amorphous InGaZnO4 of low density (5.53 g/cm³), In atom (bonded to 6 O at 2.12 to 2.24 Å), defect-free, quenched sample 3 by LAK on r2SCAN geometries (remark: such values missed their lab check, which had only other elements; a learned potential made the glass) => ¹¹⁵In nuclear quadrupole coupling constant (C_Q) -118 MHz
amorphous In-Ga-Zn oxide (In:Ga:Zn = 4:2:3), In atom (bonded to 5 O at 2.04 to 2.23 Å), defect-free, quenched sample 2 by HSE06 on r2SCAN geometries (remark: such values missed their lab check, which had only other elements; a learned potential made the glass) => ¹¹⁵In nuclear quadrupole coupling constant (C_Q) -170 MHz